Calculated properties

trigonal Hf$_2$Ta$_2$S$_5$Se$_3$ (P3m1), neutral S-on-Se antisite (S$_\text{Se}$) (site 2 of 3), 36-atom supercell, referenced to the pure elements | r²SCAN+D3(BJ) | defect formation energy -0.60 eV
monoclinic Zn$_6$SeTe$_5$ (Pm), neutral Te vacancy defect (Vac$_\text{Te}$) (site 4 of 5), 24-atom supercell, referenced to the pure elements | r²SCAN+SOC (remark: doubtful: it includes the strain energy of another functional's geometry) | defect formation energy 3.61 eV
Ti10Ge3Si3 (P-62m), neutral Ge vacancy, 32-atom cell, from the pure elements | DFT (r2SCAN) | defect formation energy 4.08 eV
trigonal PtTiNb$_2$S$_8$ (P3m1), neutral S self-interstitial (S$_\text{i}$), 36-atom supercell, referenced to the pure elements | rVV10 | defect formation energy 1.41 eV
Na2TiF6 (P-31m), neutral Ti-on-Na antisite, 27-atom cell, from the pure elements | optB86b-vdW (remark: doubtful: it includes the strain energy of another functional's geometry) | defect formation energy 1.11 eV
tetragonal BaFe$_2$C$_2$ (I4/mmm), neutral Ba vacancy defect (Vac$_\text{Ba}$), 25-atom supercell, referenced to the pure elements | DFT (PBEsol) | defect formation energy 1.66 eV
rhombohedral Ti$_3$CrCN$_3$ (R3m), neutral N vacancy defect (Vac$_\text{N}$) (site 2 of 3), 32-atom supercell, referenced to the pure elements | MACE-MPA-0 (machine-learned potential) | defect formation energy 2.03 eV
monoclinic ScIn$_3$Al$_4$N$_8$ (C2), neutral Sc-on-In antisite (Sc$_\text{In}$) (site 2 of 2), 32-atom supercell, referenced to the pure elements | DFT (LDA) (remark: doubtful: it includes the strain energy of another functional's geometry) | defect formation energy -3.22 eV
tetragonal YNiSi (I4$_1$md), neutral Ni vacancy defect (Vac$_\text{Ni}$), 30-atom supercell, referenced to the pure elements | DFT (r2SCAN) | defect formation energy 1.64 eV
monoclinic Hf$_3$TiC$_2$N$_2$ (C2/m), neutral N self-interstitial (N$_\text{i}$), 48-atom supercell, referenced to the pure elements | PET-MAD-S 1.6 (machine-learned potential) | defect formation energy 2.37 eV
trigonal KBaSb (P31m), neutral Ba vacancy defect (Vac$_\text{Ba}$), 27-atom supercell, referenced to the pure elements | DFT (PBEsol) | defect formation energy 2.74 eV
orthorhombic K$_2$LiSb (Cmcm), neutral Li-on-Sb antisite (Li$_\text{Sb}$), 32-atom supercell, referenced to the pure elements | MACE-MPA-0 (machine-learned potential) | defect formation energy 2.71 eV
InAl7P3As5 (Cm), neutral As vacancy (site 3 of 5), 48-atom cell, from the pure elements | SOGGA (remark: doubtful: it includes the strain energy of another functional's geometry) | defect formation energy 3.94 eV
rhombohedral Cd$_3$ZnS$_4$ (R3m), neutral Zn self-interstitial (Zn$_\text{i}$), 32-atom supercell, referenced to the pure elements | hybrid DFT (HSE06) (remark: doubtful: it includes the strain energy of another functional's geometry) | defect formation energy 3.00 eV
Sc4InC2S (P-6m2), neutral N interstitial, 32-atom cell, from the pure elements | r²SCAN+rVV10 | defect formation energy -0.50 eV
SnGe5 (Pmm2), neutral Ge vacancy (site 7 of 7), 24-atom cell, Sn-rich | DFT (r2SCAN) | defect formation energy 2.60 eV
monoclinic In$_3$Ga$_2$P$_4$As (Cm), neutral In-on-Ga antisite (In$_\text{Ga}$) (site 1 of 2), 30-atom supercell, referenced to the pure elements | SCAN+rVV10 (remark: doubtful: it includes the strain energy of another functional's geometry) | defect formation energy 0.13 eV
orthorhombic Sr$_2$Pt$_4$Al$_3$Si (C222), neutral Si self-interstitial (Si$_\text{i}$), 30-atom supercell, referenced to the pure elements | DFT (r2SCAN) (remark: doubtful: it includes the strain energy of another functional's geometry) | defect formation energy 2.00 eV
InGa$_5$TeSe$_5$, neutral Ga vacancy defect (Vac$_\text{Ga}$) (site 4 of 5) in a sheet, 36-atom supercell, referenced to the pure elements | SOGGA (remark: doubtful: it includes the strain energy of another functional's geometry) | defect formation energy 3.06 eV
Cd3Hg3S2Te4 (Pm), neutral Te vacancy (site 2 of 4), 24-atom cell, from the pure elements | DFT (PBEsol) | defect formation energy 1.58 eV
orthorhombic TiSi$_4$C$_5$ (Imm2), neutral Si-on-Ti antisite (Si$_\text{Ti}$), 50-atom supercell, referenced to the pure elements | MS1 (remark: doubtful: it includes the strain energy of another functional's geometry) | defect formation energy -0.84 eV
tetragonal Pd$_9$Cu$_2$Zn (P4/mmm), neutral H at an interstitial site (H$_\text{i}$), 48-atom supercell, referenced to the pure elements | r²SCAN+rVV10 | defect formation energy -0.03 eV
tetragonal Sr$_2$Pt$_4$Zn$_3$Al (P$\bar{4}$m2), neutral Zn vacancy defect (Vac$_\text{Zn}$) (4-fold site), 40-atom supercell, referenced to the pure elements | WC (remark: doubtful: it includes the strain energy of another functional's geometry) | defect formation energy 1.77 eV
In4GaAs3Sb2 (Cm), neutral As interstitial, 30-atom cell, from the pure elements | DFT (r2SCAN) | defect formation energy 2.66 eV